r²SCAN with half a core hole run on melt-quenched amorphous InGaZnO4 (quench rate 3 K/ps), O atom (of those within 4 Å) whose 1s level changes most at an O vacancy (charge 0) (remark: such values missed their lab check; a learned potential made the glass; some sites include a lasting rearrangement of the glass) finished: O K-edge absorption centroid shift relative to the same atom without the defect, averaged over 16 sites = -0.16 eV, change in centroid energy of an atom's O K-edge absorption on introducing the defect, lowest of 16 sites = -0.64 eV, ΔE_centroid (O K-edge XAS, same atom with defect minus without, max over 16 sites) = 0.33 eV, variability (1 SD) of the shift in the intensity-weighted mean energy of the O K-edge absorption across 16 sites = 0.27 eV, mean O K-edge XAS centroid shift for the 3 sites bonded to 2 Ga and 2 Zn, relative to the same atom in the defect-free structure = -0.36 eV, shift of the centroid of the O K-edge absorption (relative to the same atom without the defect, mean over the 5 sites where it's bonded to 1 In, 1 Ga and 1 Zn) = -0.19 eV